Calculated properties

compound & space group & case & theory & remark & ∫(ρ↑ − ρ↓) dV over the atom's Voronoi cell [electrons] \\
\hline
zinc-blende GaP & F-43m & Mg on Ga's site next to Zn on Ga's site, charge -1, spin 1/2, about Cs symmetry, nucleus: P with 3 Ga at 2.34 to 2.36 Å and 1 Zn at 2.40 Å, 3.68 Å from the atom with the most spin & PBEsol on HSE06 geometries & probably depends on the cell's size & 0.097 \\
baddeleyite (ZrO2) & - & pair made of substitutional Y on the Zr site and substitutional Mg on the Zr site (Y_Zr–Mg_Zr), charge 0, spin 1/2, about C1 symmetry, nucleus: O with 1 O at 1.32 Å, 1 Mg at 2.30 Å and 1 Zr at 2.32 Å, with the most spin & r2SCAN on HSE06 geometries & - & 0.420 \\